DFT results

| formula | space group | system | method | result |
|---|---|---|---|---|
| Na4InGa3Bi2Sb14 | No. 6 | temperature: 300 | r2SCAN+rVV10 | lattice thermal conductivity in its best direction at 300 K by the Boltzmann equation in r2SCAN 0.85 W/(m K); mean lattice thermal conductivity with one isotope of each element at 300 K by the Boltzmann equation in r2SCAN 0.47 W/(m K); share of the heat-carrying phonons' scattering that is by four-phonon collisions at 300 K by the Boltzmann equation in r2SCAN 24.6 %; free path beyond which half of the heat is carried at 300 K by the Boltzmann equation in r2SCAN 7.4 nm; lattice thermal conductivity along a at 300 K by the Boltzmann equation in r2SCAN 0.26 W/(m K); lattice thermal conductivity along b at 300 K by the Boltzmann equation in r2SCAN 0.85 W/(m K) |
| AgB3O5 | No. 33 | temperature: 300 | DFT (r2SCAN) | lattice thermal conductivity in its best direction at 300 K by the Boltzmann equation in r2SCAN 2.32 W/(m K); mean lattice thermal conductivity with one isotope of each element at 300 K by the Boltzmann equation in r2SCAN 1.81 W/(m K); share of the heat-carrying phonons' scattering that is by four-phonon collisions at 300 K by the Boltzmann equation in r2SCAN 13.0 %; free path beyond which half of the heat is carried at 300 K by the Boltzmann equation in r2SCAN 2.5 nm; lattice thermal conductivity along a at 300 K by the Boltzmann equation in r2SCAN 2.32 W/(m K); lattice thermal conductivity along b at 300 K by the Boltzmann equation in r2SCAN 1.43 W/(m K) |
| Zn3InPSe3 | No. 160 | temperature: 300 | r2SCAN+rVV10 | lattice thermal conductivity in its best direction at 300 K by the Boltzmann equation in r2SCAN 14.55 W/(m K); mean lattice thermal conductivity with one isotope of each element at 300 K by the Boltzmann equation in r2SCAN 14.20 W/(m K); share of the heat-carrying phonons' scattering that is by four-phonon collisions at 300 K by the Boltzmann equation in r2SCAN 17.1 %; free path beyond which half of the heat is carried at 300 K by the Boltzmann equation in r2SCAN 120.8 nm; lattice thermal conductivity along a at 300 K by the Boltzmann equation in r2SCAN 14.55 W/(m K); lattice thermal conductivity along b at 300 K by the Boltzmann equation in r2SCAN 14.55 W/(m K) |
| α-SeO2 | - | - | r2SCAN+rVV10 | lattice thermal conductivity in its best direction at 300 K by the Boltzmann equation in r2SCAN 4.18 W/(m K) |
| CaB2O4 | No. 60 | temperature: 300 | DFT (r2SCAN) | lattice thermal conductivity in its best direction at 300 K by the Boltzmann equation in r2SCAN 8.24 W/(m K); mean lattice thermal conductivity with one isotope of each element at 300 K by the Boltzmann equation in r2SCAN 4.48 W/(m K); share of the heat-carrying phonons' scattering that is by four-phonon collisions at 300 K by the Boltzmann equation in r2SCAN 19.5 %; free path beyond which half of the heat is carried at 300 K by the Boltzmann equation in r2SCAN 4.9 nm; lattice thermal conductivity along a at 300 K by the Boltzmann equation in r2SCAN 2.48 W/(m K); lattice thermal conductivity along b at 300 K by the Boltzmann equation in r2SCAN 8.24 W/(m K) |
| CdIn2GeN4 | I-42m | temperature: 300, grain: 20 | r2SCAN+rVV10 | lattice thermal conductivity in its best direction at 300 K by the Boltzmann equation in r2SCAN 39.18 W/(m K); mean lattice thermal conductivity with one isotope of each element at 300 K by the Boltzmann equation in r2SCAN 39.78 W/(m K); share of the heat-carrying phonons' scattering that is by four-phonon collisions at 300 K by the Boltzmann equation in r2SCAN 6.0 %; free path beyond which half of the heat is carried at 300 K by the Boltzmann equation in r2SCAN 243.1 nm; lattice thermal conductivity along a at 300 K by the Boltzmann equation in r2SCAN 39.18 W/(m K); lattice thermal conductivity along b at 300 K by the Boltzmann equation in r2SCAN 39.18 W/(m K) |
| MgBe2O3 | Pnma | - | DFT (r2SCAN) | lattice thermal conductivity in its best direction at 300 K by the Boltzmann equation in r2SCAN 35.46 W/(m K) |
| ordered PbSe0.5S0.5 | No. 166 | temperature: 300 | r2SCAN+rVV10 | lattice thermal conductivity in its best direction at 300 K by the Boltzmann equation in r2SCAN 1.41 W/(m K); mean lattice thermal conductivity with one isotope of each element at 300 K by the Boltzmann equation in r2SCAN 1.37 W/(m K); share of the heat-carrying phonons' scattering that is by four-phonon collisions at 300 K by the Boltzmann equation in r2SCAN 19.3 %; free path beyond which half of the heat is carried at 300 K by the Boltzmann equation in r2SCAN 3.6 nm; lattice thermal conductivity along a at 300 K by the Boltzmann equation in r2SCAN 1.34 W/(m K); lattice thermal conductivity along b at 300 K by the Boltzmann equation in r2SCAN 1.34 W/(m K) |
| CdZnSbAs | Pca21 | - | DFT (r2SCAN) | lattice thermal conductivity in its best direction at 300 K by the Boltzmann equation in r2SCAN 1.25 W/(m K) |
| MgZn2S3 (magnesium zinc sulfide) | No. 44 | temperature: 300 | r2SCAN+rVV10 | lattice thermal conductivity in its best direction at 300 K by the Boltzmann equation in r2SCAN 19.94 W/(m K); mean lattice thermal conductivity with one isotope of each element at 300 K by the Boltzmann equation in r2SCAN 18.46 W/(m K); share of the heat-carrying phonons' scattering that is by four-phonon collisions at 300 K by the Boltzmann equation in r2SCAN 9.8 %; free path beyond which half of the heat is carried at 300 K by the Boltzmann equation in r2SCAN 243.1 nm; lattice thermal conductivity along a at 300 K by the Boltzmann equation in r2SCAN 19.94 W/(m K); lattice thermal conductivity along b at 300 K by the Boltzmann equation in r2SCAN 16.33 W/(m K) |
| K2NaAgAl4S8 | P21/c | temperature: 300 | r2SCAN+rVV10 | lattice thermal conductivity in its best direction at 300 K by the Boltzmann equation in r2SCAN 0.83 W/(m K); mean lattice thermal conductivity with one isotope of each element at 300 K by the Boltzmann equation in r2SCAN 0.74 W/(m K); share of the heat-carrying phonons' scattering that is by four-phonon collisions at 300 K by the Boltzmann equation in r2SCAN 18.7 %; free path beyond which half of the heat is carried at 300 K by the Boltzmann equation in r2SCAN 1.6 nm; lattice thermal conductivity along a at 300 K by the Boltzmann equation in r2SCAN 0.83 W/(m K); lattice thermal conductivity along b at 300 K by the Boltzmann equation in r2SCAN 0.82 W/(m K) |
| ScAl4N5 | R3m | temperature: 300, grain: 20 | DFT (r2SCAN) | lattice thermal conductivity in its best direction at 300 K by the Boltzmann equation in r2SCAN 130.07 W/(m K); mean lattice thermal conductivity with one isotope of each element at 300 K by the Boltzmann equation in r2SCAN 99.46 W/(m K); share of the heat-carrying phonons' scattering that is by four-phonon collisions at 300 K by the Boltzmann equation in r2SCAN 3.0 %; free path beyond which half of the heat is carried at 300 K by the Boltzmann equation in r2SCAN 79.4 nm; lattice thermal conductivity along a at 300 K by the Boltzmann equation in r2SCAN 130.07 W/(m K); lattice thermal conductivity along b at 300 K by the Boltzmann equation in r2SCAN 130.07 W/(m K) |
| pyrochlore Y2Ge2O7 | No. 227 | temperature: 300 | DFT (r2SCAN) | lattice thermal conductivity in its best direction at 300 K by the Boltzmann equation in r2SCAN 7.64 W/(m K); mean lattice thermal conductivity with one isotope of each element at 300 K by the Boltzmann equation in r2SCAN 7.67 W/(m K); share of the heat-carrying phonons' scattering that is by four-phonon collisions at 300 K by the Boltzmann equation in r2SCAN 6.8 %; free path beyond which half of the heat is carried at 300 K by the Boltzmann equation in r2SCAN 51.2 nm; lattice thermal conductivity along a at 300 K by the Boltzmann equation in r2SCAN 7.64 W/(m K); lattice thermal conductivity along b at 300 K by the Boltzmann equation in r2SCAN 7.64 W/(m K) |
| TlCuHfTe3 (thallium copper hafnium telluride) | No. 62 | - | r2SCAN+rVV10 | lattice thermal conductivity in its best direction at 300 K by the Boltzmann equation in r2SCAN 0.81 W/(m K) |
| ordered Ga0.25Al0.75P | No. 156 | temperature: 300, grain: 20 | r2SCAN+rVV10 | lattice thermal conductivity in its best direction at 300 K by the Boltzmann equation in r2SCAN 64.55 W/(m K); mean lattice thermal conductivity with one isotope of each element at 300 K by the Boltzmann equation in r2SCAN 56.41 W/(m K); share of the heat-carrying phonons' scattering that is by four-phonon collisions at 300 K by the Boltzmann equation in r2SCAN 7.2 %; free path beyond which half of the heat is carried at 300 K by the Boltzmann equation in r2SCAN 280.1 nm; lattice thermal conductivity along a at 300 K by the Boltzmann equation in r2SCAN 64.55 W/(m K); lattice thermal conductivity along b at 300 K by the Boltzmann equation in r2SCAN 64.55 W/(m K) |
| Ac2O3 (actinium oxide) | No. 63 | temperature: 300 | DFT (r2SCAN) | lattice thermal conductivity in its best direction at 300 K by the Boltzmann equation in r2SCAN 3.53 W/(m K); mean lattice thermal conductivity with one isotope of each element at 300 K by the Boltzmann equation in r2SCAN 2.64 W/(m K); share of the heat-carrying phonons' scattering that is by four-phonon collisions at 300 K by the Boltzmann equation in r2SCAN 9.3 %; free path beyond which half of the heat is carried at 300 K by the Boltzmann equation in r2SCAN 21.0 nm; lattice thermal conductivity along a at 300 K by the Boltzmann equation in r2SCAN 3.53 W/(m K); lattice thermal conductivity along b at 300 K by the Boltzmann equation in r2SCAN 1.95 W/(m K) |